First-principles data

Compound & Space group & Case & Method & Remark & Result \\
\hline
NiAs-type beryllium selenide & - & at 2 GPa & DFT-r2SCAN & - & volume per atom 14.5 A^3/atom \\
tetragonal HfRhIn5 & P4/mmm, no. 123 & - & MACE-MPA-0 (machine-learned potential) & without LO-TO splitting & highest Γ-point phonon frequency 187 1/cm \\